Calculated properties

| compound | space group | case | measured | functional | remark | result |
|---|---|---|---|---|---|---|
| Sn2Re2Se5Te3 | P3m1, No. 156 | 6 GPa | - | MS-PBEl | doubtful: the average over energy may be far from the value at the Fermi level itself, and can even change the other way | density of states within about 0.4 eV of the Fermi level 0.561 states/eV per atom |
| Ti4NbW3Cu4 | P-1, No. 2 | 5 GPa | - | DFT-PBEsol | - | density of states within about 0.4 eV of the Fermi level 0.647 states/eV per atom |
| CrPt2Cd | P4/mmm, No. 123 | under uniaxial strain of +2.4% in the [110] direction | - | DFT-r2SCAN | - | density of states within about 0.4 eV of the Fermi level 0.681 states/eV per atom; largest spin moment on one atom 3.043 μB; energy relative to the unstrained cell 4.451 meV/atom; uniaxial stress, positive in tension 3.411 GPa |
| YNi4B | P6/mmm | - | - | BLYP | - | density of states within about 0.4 eV of the Fermi level 0.566 states/eV per atom |
| Ru2TaVO8 | Imm2, No. 44 | - | - | BLYP | - | density of states within about 0.4 eV of the Fermi level 0.445 states/eV per atom |
| Au2Pd2SnBi | Cmcm, No. 63 | in the unit cell of Au2Cu2SnBi | - | DFT-r2SCAN | - | density of states within about 0.4 eV of the Fermi level 0.434 states/eV per atom |
| Mn2Ir3Ge | P63/mmc, No. 194 | - | - | DFT-HSE06 | not the ground state | density of states within about 0.4 eV of the Fermi level 0.458 states/eV per atom; spin polarisation near the Fermi level 4.79 %; largest spin moment on one atom 4.464 μB |
| URh2Si2 | Fmmm | +1.5% biaxial strain in the (110) plane | unstrained URh2Si2 (ThCr2Si2 type, I4/mmm): ordered moment = 1.95 μB (for U) | DFT-r2SCAN | - | density of states within about 0.4 eV of the Fermi level 0.580 states/eV per atom; largest spin moment on one atom 2.287 μB |
| Ba3Sc2HfO9 | P-3m1, No. 164 | - | - | rMS-RPBEl | - | density of states within about 0.4 eV of the Fermi level 0.794 states/eV per atom |
| MgTi2Pt9 | P4/mmm | - | - | HISS | - | density of states within about 0.4 eV of the Fermi level 0.376 states/eV per atom |
| LaSbS | P4/nmm, No. 129 | - | - | vdW-DF3-opt2 | doubtful | density of states within about 0.4 eV of the Fermi level 0.127 states/eV per atom |
| Ti7W5 | Cmmm, No. 65 | +3% biaxial strain in (001), no Poisson relaxation | - | DFT-r2SCAN | - | density of states within about 0.4 eV of the Fermi level 1.374 states/eV per atom; energy relative to the unstrained cell 30.10 meV/atom; mean in-plane stress, positive in tension 9.691 GPa |
| InBiSe2 | Pm, No. 6 | - | - | DFT-PBEsol | - | density of states within about 0.4 eV of the Fermi level 0.394 states/eV per atom; energy relative to the R3m order with 40% unlike pairs 53.25 meV/atom |
| ZrTiN2 | P2/m, No. 10 | - | - | r2SCAN+D3(BJ)-ATM | - | density of states within about 0.4 eV of the Fermi level 0.427 states/eV per atom; energy relative to the C2 order 19.20 meV/atom |
| Ir2Ga5 | C2/c | -2% uniaxial strain along [010] | - | DFT-HSE06 | - | density of states within about 0.4 eV of the Fermi level 0.134 states/eV per atom; energy relative to the unstrained cell 4.077 meV/atom; uniaxial stress, positive in tension -4.051 GPa |
| La4FeCuCo2Ge8 | Cm, No. 8 | -4.5% biaxial strain in (001), no Poisson relaxation | - | DFT-PBEsol | - | density of states within about 0.4 eV of the Fermi level 0.529 states/eV per atom; energy relative to the unstrained cell 60.52 meV/atom; mean in-plane stress, positive in tension -12.73 GPa |
| CaAg2Se4 | I41/a, No. 88 | 1 GPa | - | BLYP | - | density of states within about 0.4 eV of the Fermi level 0.432 states/eV per atom |
| orthorhombic URe2 | - | (001) in-plane biaxial strain of +3% | - | DFT-PBEsol | - | density of states within about 0.4 eV of the Fermi level 1.704 states/eV per atom; energy relative to the unstrained cell 30.77 meV/atom; mean in-plane stress, positive in tension 9.107 GPa |
| Sc2HfZr3Al6 | C2 | - | - | DFT-HSE06 | - | density of states within about 0.4 eV of the Fermi level 0.565 states/eV per atom |
| Pd5Ge | Cmme, No. 67 | - | - | vdW-DF3-opt1 | - | density of states within about 0.4 eV of the Fermi level 0.813 states/eV per atom |
| Pb4Si3 | R3m, No. 160 | in the unit cell of Sn4Si3 | - | DFT-PBEsol | - | density of states within about 0.4 eV of the Fermi level 0.275 states/eV per atom |
| Zr5Se8Te2 | P3m1, No. 156 | (0001) in-plane biaxial strain of -2% | - | DFT-HSE06 | - | density of states within about 0.4 eV of the Fermi level 0.157 states/eV per atom |
| AlBNAs | P3m1, No. 156 | - | - | DFT-r2SCAN | - | density of states within about 0.4 eV of the Fermi level 0.126 states/eV per atom |
| Nb3W6Ta2Mo | Immm, No. 71 | 3 GPa | - | DFT-HSE06 | - | density of states within about 0.4 eV of the Fermi level 0.496 states/eV per atom |